| Crystal | Symmetry | System | Functional | Remark | Result |
|---|---|---|---|---|---|
| YSeCl | #59 | - | r2SCAN | doubtful: it includes the strain energy of another functional's geometry | heat of formation -2.41 eV atom⁻¹ |
| Co₃FeSe₄S₄ | #12 | - | HSE06 | - | electronic density of states near the Fermi level (within about 0.4 eV) 0.324 states/eV per atom; spin polarisation near the Fermi level 5.15 %; largest on-site spin moment 2.544 Bohr magnetons |
| C₂N₂Se₃ | #62 | under an applied pressure of 2 GPa | r2SCAN+D3(BJ) | - | first-shell Se bond distance (max.) 2.347 Å; volume strain εV -10.30 % |
| Ti₄Mn₂Ir₄NiPtAl₄ | #121 | - | PBEsol | - | heat of formation -0.84 eV atom⁻¹ |
| NaFeH₃ | #194 | AFM ↑↓↑↓ | LDA | doubtful: the result may have an error that comes from the set-up or the analysis | largest on-site spin moment 0.000 Bohr magnetons |
| Sn2GeTeSe3 | P1 | P1 order with 42% unlike pairs | BEEF-vdW | - | electronic density of states near the Fermi level (within about 0.4 eV) 0.362 states/eV per atom |
| Ba₃TiO₅ | #215 | - | PBEsol | - | minimum optical phonon frequency ω_min at the Γ point (imaginary modes negative) 52.30 cm-1 |
| S | #15 | [010]–[001] shear strain: +4.5% | r2SCAN | - | electron effective mass m* 0.55 m_e |
| TiHf2VO8 | C222 | +1% biaxial strain in the (100) plane | PBEsol+DMFT | - | largest lasting magnetic moment of any d shell in the paramagnetic regime 0.987 Bohr magnetons; largest instantaneous d-shell magnetic moment 1.538 Bohr magnetons |
| NiPt | #51 | under an applied pressure of 9 GPa | PBEsol+DMFT | - | largest lasting magnetic moment of any d shell in the paramagnetic regime 0.341 Bohr magnetons; largest instantaneous d-shell magnetic moment 1.064 Bohr magnetons; quasiparticle mass renormalization 1.629 |
| Cs₂TlInCl₆ | #123 | - | r2SCAN | - | unit-cell parameter a 5.537 Å; unit-cell edge length c 10.91 Å; calculated density 3.962 g/cm^3; average distance from each atom to its closest neighbor 2.870 Å |
| CH₇B₃O | #2 | - | HSE06+D3(BJ) | - | calculated smallest direct gap 5.765 eV |
| SnSiO₄ | #149 | P312 chemical order, 88% hetero-pairs | HSE06 | - | calculated VBM–CBM gap 4.96 eV |
| BaSrCa₂Sb₂O | #107 | - | r2SCAN | - | electron effective mass m* 0.21 m_e |
| CsLiIn4Bi2 | P3m1 | - | MACE-MPA-0 (machine-learned potential) | - | Hill shear modulus 3.57 GPa; E_VRH 9.93 GPa; elastic constant C11 20.88 GPa; elastic constant C12 16.70 GPa; elastic constant C13 10.70 GPa; elastic constant C33 21.00 GPa |
| SrFe₂Se₄ | #87 | +0.8% equibiaxial strain in (001) | PBEsol | - | magnetic moment per atom 0.16 μB per atom |